Compound & Space group & Case & Method & Remark & Result \\
\hline
In2SiF6 & Fm-3m & - & r2SCAN meta-GGA & has imaginary modes & largest imaginary phonon frequency -18 cm^-1; maximum phonon wavenumber 757 cm^-1; highest zone-center longitudinal optical phonon frequency 757 cm^-1 \\
C6H16N2O10Te2V2 & P-1 & hole transport & HSE06 + spin-orbit coupling & - & maximum PF/τ at 300 K 7.0 ×10¹⁰ W/(m K² s); maximum PF/τ at 600 K 11 ×10¹⁰ W/(m K² s); maximum PF/τ at 900 K 13 ×10¹⁰ W/(m K² s) \\
ordered Hf0.5Zr0.5C & R-3m & - & r2SCAN meta-GGA & - & intraband plasma frequency Ωp 3.4 eV; rms Fermi velocity 0.69 ×10⁶ m/s; Allen–Dynes logarithmically averaged phonon energy 40 meV; ħω̄_2 51 meV; λ⟨ω²⟩ 500 meV²; λ-weighted median phonon energy 56 meV \\
Gd3GaO6 & Cmc21 & temp. 300 K & r2SCAN meta-GGA & - & heat-carrier mean free path (median) 65 nm; median phonon group velocity (heat-carrying modes) 2.6 km s⁻¹; median phonon lifetime (heat-carrying modes) 19 ps \\
Ba3GeO5 & I4/mcm & free carriers (electrons) & r2SCAN + spin-orbit coupling & - & maximum PF/τ at 300 K 16 ×10¹⁰ W/(m K² s); maximum PF/τ at 600 K 30 ×10¹⁰ W/(m K² s); maximum PF/τ at 900 K 37 ×10¹⁰ W/(m K² s) \\
SbAsTe3 & C2/m & temp. 300 K & r2SCAN+rVV10 & - & intragranular κ_lat along the a axis (grain size 100 nm) 0.49 W/m-K; κL along b in a single 100 nm grain 1.5 W/m-K; c-axis lattice thermal conductivity of a single 100 nm grain 0.87 W/m-K \\
CuCoPtS4 & Imma & - & r2SCAN meta-GGA & - & root-mean-square displacement of Cu along one axis at 0 K 0.047 Å; root-mean-square displacement of Co along one axis at 0 K 0.036 Å; root-mean-square displacement of Pt along one axis at 0 K 0.027 Å; root-mean-square displacement of S along one axis at 0 K 0.044 Å \\
CaMnP2O7 & P-1 & - & r2SCAN+U & - & cv at 298 K 0.678 kJ/(kg K) \\
Ba2EuNbO6 & C2/c & - & r2SCAN meta-GGA & - & maximum phonon wavenumber 773 cm^-1; arithmetic mean of the phonon frequencies 263 cm^-1; equivalent Debye temperature for the first phonon frequency moment 504 K; max. phononic bandgap width 149 cm^-1; vibrational energy at 0 K 48.9 meV atom⁻¹; cv at 298 K 0.344 kJ/(kg K) \\
HgBeTe2 & I-42d & - & HSE06 + spin-orbit coupling & - & intrinsic a-axis conductivity per unit relaxation time (σa/τ) at T = 900 K 0.00042 ×10¹⁸ per Ω m s; c-axis electrical conductivity per relaxation time σ/τ of the undoped material at 900 K 0.00020 ×10¹⁸ per Ω m s \\
MgSb4Se7 & P-3m1 & - & r2SCAN and r2SCAN+rVV10 & - & high-frequency dielectric constant 17.1; lattice contribution to the static dielectric constant 69.7; refr. index 4.14; birefringence δ 0.997; below-bandgap Fresnel reflectance 0.373; electronic polarizability 63.2 Å³ per formula unit \\
MgMnSnO4 & Imma & - & r2SCAN+U & - & vibrational contribution to the free energy at 50 K 65 meV atom⁻¹; vibrational contribution to the free energy at 100 K 64 meV atom⁻¹; vibrational contribution to the free energy at 200 K 57 meV atom⁻¹; vibrational contribution to the free energy at 298 K 41 meV atom⁻¹; vibrational contribution to the free energy at 600 K -41 meV atom⁻¹; vibrational contribution to the free energy at 1000 K -206 meV atom⁻¹ \\
SrCuSbS3 & P21/m & - & r2SCAN meta-GGA & - & wavenumber ν̃ of the most intense IR line 134 cm^-1; band strength A of the most intense IR absorption 1098 km/mol; infrared intensity sum 3656 km/mol; frequency of the highest polar LO mode 285 cm^-1 \\
YCu2ScO2Se2 & P4mm & free carriers (electrons) & HSE06 + spin-orbit coupling & - & S at carrier concentration 1e+18 cm⁻³ and T = 900 K -684 μV K⁻¹; S at carrier concentration 1e+19 cm⁻³ and T = 900 K -486 μV K⁻¹; S at carrier concentration 1e+20 cm⁻³ and T = 900 K -289 μV K⁻¹; S at carrier concentration 1e+21 cm⁻³ and T = 900 K -108 μV K⁻¹ \\
Y6TeO12 & R-3 & hole transport & r2SCAN + spin-orbit coupling & - & S at carrier concentration 1e+18 cm⁻³ and T = 900 K 850 μV K⁻¹; S at carrier concentration 1e+19 cm⁻³ and T = 900 K 651 μV K⁻¹; S at carrier concentration 1e+20 cm⁻³ and T = 900 K 453 μV K⁻¹; S at carrier concentration 1e+21 cm⁻³ and T = 900 K 253 μV K⁻¹ \\
Sr2Sb2O2S3 & C2/m & - & r2SCAN + spin-orbit coupling & - & ni at 600 K 2.4e+14 cm⁻³; ni at 900 K 3.3e+16 cm⁻³ \\
Sr2LaSbO6 & P21/c & - & r2SCAN meta-GGA & - & formation energy from the elements -2.9 eV atom⁻¹ \\
Al2GeO4 & Ama2 & - & r2SCAN meta-GGA & - & theoretical bandgap energy 4.6 eV \\
La2Ag2O2TeSe & P4mm & - & r2SCAN meta-GGA & - & maximum Pockels coefficient r_max 1.15 pm/V; max. electro-optic FOM (n³r) 20.7 pm/V; maximum electro-optic figure of merit n³r/ε (ε along the field) 1.25 pm/V \\
Ba3PtSe2 & Immm & temp. 600 K & r2SCAN+rVV10 & - & phonon frequency below which 50% of the heat is carried for a grain size of 100 nm 45 cm^-1; phonon frequency below which 90% of the heat is carried for a grain size of 100 nm 96 cm^-1 \\
Cu2CoSiS4 & I-42m & at 300 K & r2SCAN meta-GGA & - & phonon frequency below which 50% of the heat is carried for a grain size of 100 nm 60 cm^-1; phonon frequency below which 90% of the heat is carried for a grain size of 100 nm 126 cm^-1 \\
Ba2ZrTiS6 & R-3m & holes & r2SCAN + spin-orbit coupling & The undoped crystal's own electrons and holes change the coefficient by 10 μV/K or more up to 10¹⁸ per cm³ at 300 K, up to 10¹⁹ at 600 K and up to 10²⁰ at 900 K, and the second set's often at heavier doping and lower temperature too. Those values, of which some even have their sign reversed, hang on the gap, and on giving electrons and holes the same relaxation time. r2SCAN usually makes a gap too narrow. HSE06 gives these bands a gap of 0.64 eV & S at carrier concentration 1e+18 cm⁻³ and T = 600 K -61 μV K⁻¹; S at carrier concentration 1e+19 cm⁻³ and T = 600 K 132 μV K⁻¹; S at carrier concentration 1e+20 cm⁻³ and T = 600 K 233 μV K⁻¹; S at carrier concentration 1e+21 cm⁻³ and T = 600 K 122 μV K⁻¹ \\
WSb2O6 & P-1 & electrons & HSE06 + spin-orbit coupling & - & S at carrier concentration 1e+18 cm⁻³ and T = 600 K -585 μV K⁻¹; S at carrier concentration 1e+19 cm⁻³ and T = 600 K -387 μV K⁻¹; S at carrier concentration 1e+20 cm⁻³ and T = 600 K -189 μV K⁻¹; S at carrier concentration 1e+21 cm⁻³ and T = 600 K -31 μV K⁻¹ \\
Li2TeO4 & P4122 & - & r2SCAN meta-GGA & signs depend on the cell's orientation & ionic part of the EO coefficient r41 -0.04 pm/V \\
Ba2Cu2ZrS5 & C2/m & - & HSE06 + spin-orbit coupling & - & intrinsic σ/τ at 600 K 0.00047 ×10¹⁸ per Ω m s; intrinsic σ/τ at 900 K 0.020 ×10¹⁸ per Ω m s \\
stannum indium sulfide (In4SnS8) & R3m & - & r2SCAN meta-GGA & - & frequency of the highest polar LO mode 353 cm^-1 \\
ordered Sr0.8Ca0.2F2 & I4/m & temp. 600 K & r2SCAN meta-GGA & - & frequency at 50% cumulative lattice thermal conductivity 62 cm^-1; frequency at 90% cumulative lattice thermal conductivity 203 cm^-1 \\
Te2O3F2 & P-1 & free carriers (electrons) & r2SCAN + spin-orbit coupling & - & S at carrier concentration 1e+18 cm⁻³ and T = 300 K -564 μV K⁻¹; S at carrier concentration 1e+19 cm⁻³ and T = 300 K -368 μV K⁻¹; S at carrier concentration 1e+20 cm⁻³ and T = 300 K -187 μV K⁻¹; S at carrier concentration 1e+21 cm⁻³ and T = 300 K -67 μV K⁻¹ \\
α-Zr2N2S & - & - & r2SCAN meta-GGA & - & root-mean-square displacement of Zr along one axis at 0 K 0.032 Å; root-mean-square displacement of N along one axis at 0 K 0.051 Å; root-mean-square displacement of S along one axis at 0 K 0.049 Å \\
Na2Ga2GeSe6 & Fdd2 & - & r2SCAN+rVV10 and r2SCAN & - & stiffness coefficient c44 2.9 GPa; stiffness coefficient c55 14.8 GPa; stiffness coefficient c66 10.8 GPa \\
BaB5O7F3 & Cmc21 & - & r2SCAN meta-GGA & signs depend on the cell's orientation & frequency-doubling coefficient d31 -1.15 pm/V; frequency-doubling coefficient d33 0.95 pm/V; frequency-doubling coefficient d32 0.42 pm/V \\
Sr2MgHfS5 & Cmc21 & - & r2SCAN meta-GGA & - & frequency of the highest polar LO mode 436 cm^-1 \\